PBEsol+DMFT predicts that YPd₂Si(101̄0) surface (#194) (11.0 Å slab) has a calculated VBM–CBM gap of 0.0 eV.